First-principles data

At the PET-OMat-S (machine-learned potential) level, PbSnCdSe₃ in C2, no. 5 shows a volume of 27.3 Å³/atom.
According to r2SCAN+SOC, the (001) surface of Nb₂VAu₂ in I4/mmm, no. 139 (7.6 Å thin film) has a work function of 4.86 eV.
According to r2SCAN meta-GGA, ordered Mg₀.₇₅Cd₀.₁₂₅Zn₀.₁₂₅S in P4/mmm, no. 123 has a lattice constant a of 5.236 Å and a lattice constant c of 10.42 Å.
At the GGA-PBEsol level, Gd₂Au₂Sn in P4/mbm, no. 127 shows a net magnetic moment of 2.83 μB/atom.